First-principles data

1. In2HfS3 [P21/m]: rev-vdW-DF2 net spin moment 0.00 μ_B/atom